{"formula": "a-InGaZnO4 model prepared by cooling at 270 K/ps", "case": "Ga atom (bonded to 4 O at 1.80 to 1.88 Å), quenched, defect-free, sample ID 5", "xc": "r2SCAN meta-GGA", "remark": "such values missed their lab check; a learned potential made the glass", "quadrupole coupling C_Q of ⁷¹Ga [MHz]": 13.9, "field-gradient asymmetry η": 0.68}
{"formula": "amorphous Ga2O3", "case": "Ga atom (neighbours O at 1.84, 1.89 and 1.90 Å; H at 1.56 Å; nearest metal Ga at 3.03 Å; 1.56 Å from the defect) at an O vacancy holding one H (charge +1; as H on metal; the missing O was bonded to 3 Ga; nearest metals Ga at 1.9 Å, Ga at 2.2 Å, Ga at 2.3 Å, Ga at 3.3 Å and Ga at 3.7 Å)", "xc": "LAK on r²SCAN geometries", "remark": "such values missed their lab check; a learned potential made the glass", "quadrupole coupling C_Q of ⁷¹Ga [MHz]": 24.8, "field-gradient asymmetry η": 0.78}
{"formula": "amorphous phase of In-Ga-Zn-O with 1:3:2 cation stoichiometry", "case": "Ga atom (bonded to 4 O; 3.93 Å from the defect) at interstitial H (charge -1; as H on metal; nearest metals In at 1.8 Å, Zn at 2.2 Å, Zn at 2.9 Å, Zn at 2.9 Å and Ga at 3.1 Å)", "xc": "HSE06 on r²SCAN geometries", "remark": "such values missed their lab check; a learned potential made the glass; usually not the lowest form at this charge; includes a lasting rearrangement of the glass", "quadrupole coupling C_Q of ⁷¹Ga [MHz]": 10.4}
{"formula": "amorphous phase of In-Ga-Zn-O with 1:2:1 cation stoichiometry", "case": "Ga atom (bonded to 4 O; 2.99 Å from the defect) at an O vacancy holding one H (charge +1; as H on metal; the missing O was bonded to 1 In, 2 Ga and 1 Zn; nearest metals Zn at 1.9 Å, In at 2.0 Å, Ga at 2.4 Å, Ga at 2.9 Å and Ga at 3.2 Å)", "xc": "r2SCAN meta-GGA", "remark": "such values missed their lab check; a learned potential made the glass; includes a lasting rearrangement of the glass", "quadrupole coupling C_Q of ⁷¹Ga [MHz]": 13.1, "field-gradient asymmetry η": 0.81}